Li2InAl in R-3m, (01-15) surface by r2SCAN -> surface formation energy 0.64 J/m2
BeB2 in R-3m by r2SCAN -> average volume per atom 6.7 Å³ per atom
AlB2-type yttrium diboride by isotropic Eliashberg theory in r2SCAN -> Tc (isotropic Migdal–Eliashberg) 0.9 K
perovskite NbCaO3, wavelength: 633, thickness: 10 by r2SCAN -> smallest principal plasma frequency ħω_p 3.29 eV, median-to-maximum ratio of the plasma frequencies along the three principal axes 0.97, photon-energy span of the optically clear window above the lowest-lying plasmon mode 2.61 eV, reflectance R at λ = 633 nm 44 %, plasmonic FOM (−Re ε/Im ε) at 633 nm 1.05, color coordinate L* 41